According to HSE06, In on Si's site near the interface of amorphous SiO2 on amorphous InGaZnO4 (5.8 Å into the amorphous SiO2 from interface 2, at a site bonded to 4 O) (remark: one site in one model; involves a charge at which the stack's own anions bond to each other; not converged with the cell's size; this method missed its lab check) has a Fermi level above the amorphous InGaZnO4 VBM at which charge states +2 and +1 have equal formation energy of 1.35 eV, a trap depth below the conduction band of amorphous InGaZnO4, +2/+1 transition of 1.28 eV, a Fermi level above the amorphous SiO2 VBM at which charge states +2 and +1 have equal formation energy of 2.12 eV, a trap depth below the conduction band of amorphous SiO2, +2/+1 transition of 5.35 eV, a Fermi level above the amorphous InGaZnO4 VBM at which charge states +1 and -1 have equal formation energy of 1.52 eV and a trap depth below the conduction band of amorphous InGaZnO4, +1/-1 transition of 1.10 eV.